Calculated properties

Formula & Symmetry & Method & Density [g/cm³] & Mean distance to the nearest neighbour [Å] & Lattice constant a [Å] & Lattice constant b [Å] & Lattice constant c [Å] & Mean distance from the Ta site to its 15 nearest neighbours [Å] \\
\hline
MnTaC2 & Amm2 & DFT-PBEsol & 11.67 & 1.854 & 2.652 & 3.742 & 7.452 & 2.534 \\